Calculated properties

According to PBEsol, C2Nb2V in C2/m has a calculated band-gap energy of 0.0 eV.
According to PBEsol+D3(BJ), the (010) surface of HgZn4S4Se in Imm2 (7.8 Å film) has an electron affinity (EA) of 3.8 eV.
At the r2SCAN level, N replacing C in CGe3Si in C2/m (1 of 6 replaced) shows a unit-cell parameter a of 12.10 Å, a unit-cell parameter b of 3.828 Å, a unit-cell parameter c of 9.011 Å, an average distance from the dopant site to its nearest neighbor of 1.250 Å and a volumetric strain based on volume per atom of 2.718 %.
According to PBEsol+D3(BJ), a (010)-oriented film of CdFHO (≈11-Å-thick layer with the outermost F substituted by Cl, indices in the ordered crystal's lattice basis) has an ionization potential (IP) of 7.2 eV.
At the r2SCAN+D3(BJ) level, Hf replacing vanadium in NiSe6V2 in C2/m (1 of 6 replaced) shows a D(E) averaged from about 0.4 eV below to about 0.4 eV above EF of 0.314 states/eV per atom.
At the r2SCAN level, a neutral Ir vacancy in Ir3Sc5 in P63/mcm (32-atom simulation cell, Sc-rich chemical potentials) shows a defect formation enthalpy ΔHf of 0.0 eV.
At the r2SCAN level, a neutral O self-interstitial in Mo2NbO10V in P4mm (simulation box of 28 atoms) shows a maximum displacement of a host atom from its unrelaxed position of 1.140 Å.
At the TM level, a Ca2GeS4(010) slab in Fddd (12.1 Å slab) shows an electron affinity (EA) of 3.7 eV.
At the r2SCAN level, a neutral O vacancy (site 1 of 2) in PtNi2Ag3O6 in C2/m (36-atom cell, from the pure elements) shows a defect formation enthalpy ΔHf of 2.5 eV.
At the MACE-MPA-0 (machine-learned potential) level, Ni replacing Hf (4-fold site) in Ge2Hf3 in P4/mbm (1 of 18 replaced) shows a ΔE_sub of 1.2 eV.
At the PBEsol level, a (100)-oriented film of NiO2Rb3 (~9 Å thick) shows a unit-cell parameter a of 6.229 Å, a unit-cell parameter b of 7.251 Å, an average nearest-neighbor distance of 2.177 Å and a vertical height h between the lowest and highest atoms of 7.244 Å.
At the SCAN+rVV10 level, the (11-20) surface of CaBi2O6 in P-31m (11.1 Å film) shows a calculated minimum direct energy gap of 1.235 eV.
According to r2SCAN, a neutral P-on-Mo antisite (next to 5 As and 3 P) in As5Mo4P3 in Cm (vs. pure elements, 36 atoms/cell) has a defect formation enthalpy ΔHf of 3.0 eV.
At the LDA level, N replacing Se (site 3 of 3) in Mo4SSe7 in R3m (1 of 14 replaced) shows a calculated E_LUMO − E_HOMO of 0.000 eV.
According to r2SCAN+rVV10, Cr5W4 in I4/mmm has an enthalpy of formation of 0.2 eV per atom.
At the HISS level, GeSSe5Sn2 in P3m1 shows a calculated widest DOS gap near the Fermi level EF of 0.783 eV and a calculated E_LUMO − E_HOMO of 0.783 eV.
At the HSEsol+SOC level, a (11-20) film of Y2PtTe (about 10 Å thick (on the ordered crystal's own axes), with Pd for the outermost Pt) shows a work function φ of 3.4 eV.
According to r2SCAN, Si replacing As (site 1 of 4) in AlAs8Ga7 in Cmm2 (1 of 16 replaced) (remark: doubtful) has a ΔE_sub of 1.5 eV.
At the r2SCAN level, In2La6N in Fm-3m shows an enthalpy of formation of -0.7 eV per atom.
At the PBEsol level, Ca2PdPt3Si4 in C222 shows a D(E) averaged from about 0.4 eV below to about 0.4 eV above EF of 0.449 states/eV per atom.
According to r2SCAN, a Ga4P3Sb(100) slab in I-42m (8.4 Å slab) (remark: doubtful: it includes the strain energy of another functional's geometry) has a γ_surf of 1.1 J/m^2.
At the HSE06 level, a neutral Gd vacancy in Cu4GdIn in F-43m (simulation box of 24 atoms) shows a calculated E_LUMO − E_HOMO of 0.000 eV.
According to PBEsol, a 2D sheet of ClS3Se8Zr6 (two solute atoms near each other) has a unit-cell parameter a of 12.74 Å, a unit-cell parameter b of 22.12 Å, a vertical height h between the lowest and highest atoms of 3.357 Å and a shortest Cl···Cl pair distance d_min of 3.578 Å.
At the HSE06 level, a neutral Sr self-interstitial in RaS4Sr3 in Cmmm (simulation box of 32 atoms) shows a calculated widest DOS gap near the Fermi level EF of 3.224 eV and a calculated E_LUMO − E_HOMO of 0.000 eV.